First-principles data

When ordered PbHf0.5Zr0.5O3 [#148] is calculated with HSE06, the median energy of the optical transitions is 7.839 eV. When ordered Sn0.5Ge0.5SeTe [#1] is calculated with optB86b-vdW, the median energy of the optical transitions is 3.014 eV. We ran r2SCAN on SnSeO5 [C2/c] and found that its median energy of the optical transitions is 9.384 eV. We ran TASK on Hf2TiS3Se3 [#146] and found that its median energy of the optical transitions is 3.931 eV. We ran LDA on NaCl-type magnesium telluride and found that its median energy of the optical transitions is 4.126 eV. When substitutional arsenic on the aluminum site in rhombohedral BiAlO3 [#161] (1 in 8) is calculated with PBEsol, the median energy of the optical transitions is 5.987 eV. When Mg3SnSTeSe2 [#8] is calculated with HSE06, the median energy of the optical transitions is 4.791 eV and the energy of mixing from Mg3SnSSe3 and Mg3SnSTe3 in the Cm structure is 12.46 meV/atom. When Li4CaBi2 [#12] is calculated with DD-RSH-CAM, the median energy of the optical transitions is 3.365 eV.